## Ca2RhPt3Si4 in P-4m2, neutral Si vacancy (site 1 of 3), 40-atom cell
LDA results
DOS within ~0.4 eV of EF: 0.449 states/eV per atom

## monoclinic C2MoW3 in P2/m, V_C⁰ (site 3 of 4), 36-atom cell
r²SCAN+D3(BJ) results
DOS within ~0.4 eV of EF: 0.472 states/eV per atom

## tetragonal Rh6ScZr in P4/mmm, V_Rh⁰ (site 2 of 2), 32-atom cell
HSE06 results
DOS within ~0.4 eV of EF: 0.643 states/eV per atom

## tetragonal AsNi10PV2 in I4/mmm
HSE12 results
DOS within ~0.4 eV of EF: 0.202 states/eV per atom
spin polarization near EF: 37.18 %
highest spin moment of any atom: 1.683 μB

## tetragonal AlIn2Mg9 in P4/mmm, Al_i⁰, 48-atom cell
LDA results
DOS within ~0.4 eV of EF: 0.371 states/eV per atom

## tetragonal AlPt3 in P4/mbm, Ga_Pt (site 2 of 3), 1 in 24
PBEsol results
DOS within ~0.4 eV of EF: 0.435 states/eV per atom

## trigonal Fe2O9Sr3Ti in P-3m1, V_O⁰ (next to 1 Fe and 1 Ti), 45-atom cell
r²SCAN results
DOS within ~0.4 eV of EF: 0.130 states/eV per atom
total spin magnetic moment of the cell: 25.92 μB
highest spin moment of any atom: 3.719 μB

## rhombohedral Hf5N4 in R-3m, Ti_Hf (site 1 of 3), 1 in 20
r²SCAN results
DOS within ~0.4 eV of EF: 0.421 states/eV per atom